KLaIrO4 (I4mm), -0.75% biaxial strain in the (110) plane by RPBE -> DOS within ~0.2 eV of E$_F$ 0.525 states/eV per atom